| compound | symmetry | system | theory | result |
|---|---|---|---|---|
| TiO2 | Pnma | (001) surface, 18.0 Å film | GGA-PBEsol | mean nearest-neighbour distance 1.830 Å; geometric slab thickness excluding atomic radii 16.77 Å; minimum interatomic distance 1.770 Å |
| SnCu | - | (10-10)-oriented slab, thickness of about 11 Å, with substitution of the outermost Sn by Pd | DFT-LDA | mean nearest-neighbour distance 2.456 Å; thickness between the outermost atoms 7.436 Å; distance from a substituent to the closest unsubstituted atom of the slab 2.533 Å |
| orthorhombic perovskite MgGeO<sub>3</sub> (100) surface | - | 5.1 Å thin film | GGA-PBEsol | mean nearest-neighbour distance 1.867 Å; geometric slab thickness excluding atomic radii 4.470 Å; minimum interatomic distance 1.781 Å |
| GeSSe | P2/m | sheet, 1 layer | PBE+D3(BJ) | mean nearest-neighbour distance 2.472 Å; thickness between the outermost atoms 3.096 Å; a-axis lattice constant 3.498 Å; lattice parameter b 6.067 Å |
| Pb4SnSe5 | I4/mmm | (100) surface, 4.3 Å film | GGA-PBEsol | mean nearest-neighbour distance 2.803 Å; geometric slab thickness excluding atomic radii 2.315 Å; minimum interatomic distance 2.763 Å |
| monoclinic InGaO<sub>3</sub> (100) surface | C2/m | 12.7 Å thin film | GGA-PBEsol | mean nearest-neighbour distance 1.906 Å; geometric slab thickness excluding atomic radii 10.62 Å; minimum interatomic distance 1.822 Å |
| Cu3Pt | Pm-3m | (111) surface, 10.6 Å film | GGA-PBEsol | mean nearest-neighbour distance 2.568 Å; geometric slab thickness excluding atomic radii 8.448 Å; minimum interatomic distance 2.544 Å |
| marcasite-type RuSb<sub>2</sub> (010) surface | - | 6.7 Å thin film | r2SCAN meta-GGA | mean nearest-neighbour distance 2.573 Å; geometric slab thickness excluding atomic radii 5.336 Å; minimum interatomic distance 2.537 Å |
| Ni<sub>2</sub>P<sub>2</sub>S<sub>3</sub>Te<sub>3</sub> | Cm | two-dimensional (2D) nanosheet, layer number N = 1 | rev-vdW-DF2 | mean nearest-neighbour distance 2.242 Å; thickness between the outermost atoms 3.226 Å; a-axis lattice constant 6.190 Å; lattice parameter b 11.28 Å |
| wurtzite MgO (11-20) surface | - | 5.0 Å thin film | GGA-PBEsol | mean nearest-neighbour distance 1.923 Å; geometric slab thickness excluding atomic radii 3.260 Å; minimum interatomic distance 1.906 Å |
| In<sub>2</sub>NAs (11-20) surface | P3m1 | 3.9 Å thin film | GGA-PBEsol | mean nearest-neighbour distance 2.179 Å; geometric slab thickness excluding atomic radii 3.205 Å; minimum interatomic distance 2.044 Å |
| HfO<sub>2</sub> (100) surface | C2/m | 12.6 Å thin film | r2SCAN meta-GGA | mean nearest-neighbour distance 1.971 Å; geometric slab thickness excluding atomic radii 12.21 Å; minimum interatomic distance 1.863 Å |